Task: estimate the PBEsol result for PbGe₃C₂ (space group P3m1).
Answer: mean density of states in a window of roughly ±0.2 eV centred on EF 0.170 states/eV per atom

Q: What does r2SCAN give for ZrNb₂MoB₄ (space group R-3m) (keeping the ZrNb₂MoC₄ lattice)?
A: The mean density of states in a window of roughly ±0.2 eV centred on EF is 0.244 states/eV per atom.

Task: estimate the r2SCAN result for MgTaRh₂ (space group Fm-3m).
Answer: mean density of states in a window of roughly ±0.2 eV centred on EF 0.719 states/eV per atom, avg. Fermi velocity vF 3.309 10⁵ m/s, C11 188.1 GPa, C12 211.9 GPa and C44 90.80 GPa

Q: What does PBEsol give for BaIrGa₂ (space group P6₃/mmc)?
A: The mean density of states in a window of roughly ±0.2 eV centred on EF is 0.813 states/eV per atom and the energy relative to the Cmcm phase is 17.69 meV per atom.

Q: What does r2SCAN give for V₃MnAl₂C₂ (space group P3m1)?
A: The mean density of states in a window of roughly ±0.2 eV centred on EF is 0.427 states/eV per atom, the spin polarisation near the Fermi level is -22.89 % and the maximum local spin moment is 2.396 Bohr magnetons.

Q: What does BLYP give for IrAu₅ (space group Cmmm)?
A: The mean density of states in a window of roughly ±0.2 eV centred on EF is 0.603 states/eV per atom.

Task: estimate the rev-vdW-DF2 result for TiPtSe₄ (space group P2/m).
Answer: mean density of states in a window of roughly ±0.2 eV centred on EF 0.337 states/eV per atom

Q: What does r2SCAN+SOC give for L12 FePd₃ (at a pressure of 7.5 GPa)?
A: The mean density of states in a window of roughly ±0.2 eV centred on EF is 0.585 states/eV per atom, the maximum local spin moment is 3.473 Bohr magnetons and the maximum absolute site-resolved orbital moment m_orb is 0.058 Bohr magnetons.
Experiment gives FePd3 (Pm-3m) at ambient pressure an ordered moment of 2.86 μB (for Fe, ordered alloy, neutron diffraction).